First-principles data

When a ligand-transfer intermediate in the gas-phase reaction W(CH3)3F3 + Al(CH3)3 → W(CH3)4F2 + Al(CH3)2F (on the singlet surface, new bonds made with the old ones still present) is calculated with ωB97M-V//ωB97X-D3(BJ) (remark: not checked against measurements), the enthalpy relative to the separated reactants at 298 K is -86.6 kJ/mol.
We ran r2SCAN on HSE06 geometries on the B_C-Mg_C associate in C in Fd-3m (charge 0, spin 1/2, about Cs symmetry, nucleus: C with 3 C at 1.48 to 1.50 Å and 1 Mg at 1.92 Å, with the most spin) (remark: in a test radical the isotropic part was over 25% off the all-electron value) and found that its isotropic ¹³C hyperfine coupling constant is 98.3 MHz and its axial component b of the carbon-13 hyperfine tensor (A∥ = a + 2b) is 54.6 MHz.
We ran r²SCAN on hydrogen interstitial (H_i) in amorphous Sn-Zn oxide with Sn:Zn = 1:2 (charge -1, hydroxyl O bonded to Zn at 1.97 and 1.98 Å and Sn at 2.38 Å, next O at 1.46 Å from H) (remark: a learned potential made the glass; this method's wavenumbers just missed their lab check) and found that its harmonic O–H stretch wavenumber is 2638 cm^-1, its O-H bond length is 1.019 Å and its net charge on H by Bader partitioning is 0.63 e.
When the Rh_i defect in zinc-blende AsGa (ground-state configuration in each charge state) is calculated with HSE, the change in defect formation energy at -1.5% volumetric strain under hydrostatic deformation, charge state -1, Fermi level at the VBM is 72 meV, the change in defect formation energy at +1.5% volumetric strain under hydrostatic deformation, charge state -1, Fermi level at the VBM is -73 meV, the formation energy shift for q = -1 at E_F = E_V under -2% in-plane biaxial strain on (001), energetically preferred orientation is 11 meV, the formation energy shift for q = -1 at E_F = E_V under +2% in-plane biaxial strain on (001), energetically preferred orientation is -264 meV, the ΔE_form (-1% strain, uniaxial stress ∥ [110], q = -1, E_F at VBM, most stable orientation) is -36 meV and the ΔE_form (+1% strain, uniaxial stress ∥ [110], q = -1, E_F at VBM, most stable orientation) is -69 meV.
We ran rev-vdW-DF2 on the reaction AlH3(N(CH3)3)* → AlH2(N(CH3)3)* + H* on Al-terminated γ-TiAl(110) precovered with 17.5 Al per nm² (slab cell with a surface area of 1.37 nm²) (remark: this method missed its lab check on clean surfaces' barriers) and found that its energy barrier for the surface reaction from the adsorbed initial state is 0.35 eV, its E_TS − E(gas-phase reactant) is -0.97 eV and its change in transition-state energy from the clean surface, with both energies relative to the gas is 0.71 eV.
We ran optB88-vdW//rev-vdW-DF2 on the reaction RhF6(g) + 2 Al(CH3)2Cl(g) + 3 H2(g) → RhAl(s) + Al(CH3)Cl2(g) + 3 CH3(g) + 6 HF(g) (remark: this method missed its lab check, putting depositions too far uphill) and found that its electronic reaction energy ΔE_r is -3.49 eV, its reaction Gibbs energy at 200 °C with all gaseous species at partial pressures of 1 bar is -6.11 eV, its reaction Gibbs energy at 300 °C with all gaseous species at partial pressures of 1 bar is -6.68 eV and its reaction Gibbs energy at 400 °C with all gaseous species at partial pressures of 1 bar is -7.24 eV.
We ran harmonic transition-state theory on RPBE//rev-vdW-DF2 on Al(CH3CH(CH2)CH3)* + H* = Al* + CH3CH(CH3)CH3* on Al-terminated Ni2Al3(10-11) and found that its log₁₀(k_1/s⁻¹), forward step, per site with θ = 1 for each adsorbed reactant, T = 200 °C is -6.7, its log₁₀(k_1/s⁻¹), forward step, per site with θ = 1 for each adsorbed reactant, T = 300 °C is -3.2, its log₁₀(k_1/s⁻¹), forward step, per site with θ = 1 for each adsorbed reactant, T = 400 °C is -0.8 and its log10 of the reverse rate coefficient in s⁻¹ per surface site at 300 °C, for unit coverages of the reacting species is -2.5.
When a single NbOBr2 sheet adopting the NbOI2 crystal structure (biaxial strain of -1%, optimized from a polar starting geometry) is calculated with r²SCAN (remark: not checked against measurements), the 2D stress along the M–O chain direction, tension positive is -1.22 N/m and the 2D stress along the halide-bridging axis, tensile taken as positive is -0.80 N/m.
We ran rev-vdW-DF2 on dissociation of adsorbed RuCl2(CO)3 into RuCl(CO)3* and Cl* on Al-terminated RuAl(100) bearing 3.7 C2H5 per nm² (slab cell with a surface area of 1.07 nm²) (remark: the layer rearranges into a higher form than its reference, and a lower one may exist) and found that its Ru-Cl bond length in the transition state (breaking bond) is 3.25 Å, its magnitude of the imaginary vibrational wavenumber at the saddle point, slab kept rigid is 73 cm^-1, its net Bader charge of the adsorbate at the transition state is -2.27 e and its change in forward activation energy on including zero-point energy is -0.03 eV.
When Ca diffusing by the vacancy mechanism in Au in Fm-3m (substituting for Au, as a complex with a vacant Au site) is calculated with RPBE on r2SCAN geometries (remark: the same calculation in r2SCAN missed its lab check on differences between solutes), the activation energy of diffusion with equilibrium vacancies is 0.59 eV and the activation energy of diffusion at a fixed vacancy concentration is 0.31 eV.
When an O atom (bonded to 1 Ga and 3 Zn; 2.92 Å from the defect) at an O vacancy holding two H (charge +2; as one H on metal and a hydroxyl; the missing O was bonded to 2 Ga and 1 Zn; nearest metals Ga at 1.8 Å, Ga at 1.9 Å, Zn at 2.6 Å, Zn at 3.2 Å and Ga at 3.4 Å) in non-crystalline In–Ga–Zn oxide with [In]:[Ga]:[Zn] = 1:3:6 is calculated with r²SCAN (remark: not checked against measurements; a learned potential made the glass; without the cell's charged background, about 0.2 eV higher per unit of positive charge; with the core hole its sign may differ), the initial-state O 1s core-level shift (CLS) from the mean O binding energy in the defect-free film is 0.57 eV and the defect-induced initial-state shift in the O 1s binding energy of the same atom is 0.17 eV.
When the gas-phase conversion of RuClF4 to RuCl2F3 via protonolysis by HCl with release of HF is calculated with transition-state theory with Eckart tunneling on CCSD(T)//ωB97X-D3(BJ) (remark: the same calculation in ωB97M-V missed its lab check on rates; overstated, as the saddle lies below the reactants; its basis overbinds saddles with such heavy atoms, so the barrier is probably too low), the log₁₀ of the rate coefficient in cm³ molecule⁻¹ s⁻¹ at 100 °C in the high-pressure limit is -9.8, the log₁₀ of the rate coefficient in cm³ molecule⁻¹ s⁻¹ at 200 °C in the high-pressure limit is -10.4, the log₁₀ of the rate coefficient in cm³ molecule⁻¹ s⁻¹ at 300 °C in the high-pressure limit is -10.9 and the log₁₀ of the rate coefficient in cm³ molecule⁻¹ s⁻¹ at 400 °C in the high-pressure limit is -11.1.
We ran r²SCAN on the 12 non-hydroxyl O atoms (those within 4 Å of the defect) at interstitial H (charge +1; as a hydroxyl; nearest metals Zn at 2.3 Å, Ga at 2.6 Å, Ga at 2.6 Å, Zn at 2.6 Å and Zn at 2.7 Å) in a-Ga-Zn-O (cation ratio Ga:Zn = 1:1) (remark: not checked against measurements; a learned potential made the glass; without the cell's charged background, about 0.2 eV higher per unit of positive charge) and found that its average O 1s XPS binding-energy shift (initial-state approximation, referenced to the same atoms without the defect) is 0.19 eV.
We ran HSE06 on r2SCAN geometries on an O atom (bonded to 2 In and 2 Zn; 3.18 Å from the defect) at an O vacancy (charge 0; the missing O was bonded to 1 In, 1 Ga and 1 Zn; nearest metals Ga at 1.4 Å, Zn at 1.6 Å, In at 2.1 Å, Zn at 3.3 Å and Zn at 3.4 Å) in amorphous In-Ga-Zn oxide (In:Ga:Zn = 5:1:3) (remark: such values missed their lab check; a learned potential made the glass) and found that its ¹⁷O quadrupole coupling constant (C_Q) is 3.27 MHz.
We ran HSE06 ΔSCF on r2SCAN+rVV10 geometries on a C atom (in C12H29N3Ta; bonded to 3 H and C; 4.4 Å above the adsorbate-free surface's top heavy atom; one of 5 alike) of reacted Ta(NtBu)(NEt2)3 (split into C12H29N3Ta (on Si) and C4H10N (on Si)) on clean Si(100)-p(2×2) with buckled dimers (coverage 0.42 × 10¹⁴ cm⁻²) (remark: its lab check passed, but had no case like this; other products may be lower) and found that its C 1s core ionization energy (relative to the vacuum level of the surface with no adsorbate, calibrated using one experimental peak) is 290.68 eV.
When brittle cleavage along a (111) sheet of Bi solutes occupying Rh lattice sites in Rh in Fm-3m (Bi coverage 4.0 atoms nm⁻² or 1 per 4 primitive 1×1 cells, no net cell charge, cleavage through a 2.19 Å interlayer gap) is calculated with r²SCAN (remark: this method missed its lab check), the change in relaxed work of separation per Bi atom (bulk-to-surface segregation energy, negative if embrittling) is -2.42 eV and the change in relaxed work of separation ΔW_sep/W_sep,0 relative to the pure crystal is -34.2 %.